Calculated properties

crystal  space group  system  method  formation energy [eV]
TaNi7  Fm-3m  neutral vacant Ni site (next to 12 Ni), supercell size: 32 atoms, chemical potential limit: Ta-rich  r2SCAN  1.4